Computed values

Q: What does PET-OMat-S+D3(BJ) (machine-learned potential) give for RbCaBr2I (Pmma) (+1.2% uniaxial strain along [001])?
A: The elastic strain energy is 0.424 meV per atom and the σ_uniaxial (tensile > 0) is 0.279 GPa.

Task: estimate the optB88-vdW result for O6Pb2TaZr (P4/mmm) (at 8 GPa).
Answer: volume per atom 13.6 Å3/atom

Q: What does GGA-PBE give for Pt2Si (P63/mmc)?
A: The DOS within ~0.2 eV of EF is 0.414 states/eV per atom.

Q: What does GGA-PBE give for BaPt2 (Fd-3m)?
A: The VRH Poisson's ratio is 0.335, the speed of sound (longitudinal, polycrystalline) is 3.389 km/s, the transverse acoustic velocity vT in polycrystalline form is 1.689 km/s and the Debye temperature (elastic) is 201.9 K.

Q: What does PET-OMAD-S+D3(BJ) (machine-learned potential) give for Hf3SSe5 (P3m1) (at 1 GPa)?
A: The volume per atom is 21.6 Å3/atom.

Task: estimate the GGA-PBEsol result for C2MoZr (P4/mmm) (biaxial ε∥ = -1.5%, (001) plane).
Answer: volume per atom 11.0 Å3/atom

Q: What does SevenNet-l3i5+D3(BJ) (machine-learned potential) give for Hf2O10Zr3 (R-3m) (remark: without LO-TO splitting)?
A: The highest optical phonon frequency at Γ is 624 cm^-1.

Q: What does DFT-LDA give for Cl2KNa (P-3m1) (biaxial ε∥ = -0.75%, (0001) plane)?
A: The calculated lowest direct band-gap energy E_dir is 4.954 eV.

Task: estimate the PET-MAD-S 1.6 (machine-learned potential) result for a sheet of carbon (-1.5% uniaxial strain along the shortest lattice vector) (remark: without LO-TO splitting).
Answer: highest optical phonon frequency at Γ 1399 cm^-1

Q: What does GGA-PBEsol give for AgAuPb3 (C2) (-3% [001] uniaxial strain)?
A: The volume per atom is 25.2 Å3/atom.

Q: What does GGA-PBE give for InN2Sc (P-3m1)?
A: The unit cell dimension a is 3.268 Å, the cell length c is 15.93 Å, the volumetric mass density is 6.350 g/cm³, the mean nearest-neighbor separation is 2.297 Å, the d_min(N–first shell) is 2.259 Å and the distance from nitrogen to the furthest atom in its first coordination sphere is 2.340 Å.

Q: What does Stillinger-Weber (force field) give for Hg2SSe (Cm) (biaxial ε∥ = +2.4%, (010) plane)?
A: The volume per atom is 27.2 Å3/atom.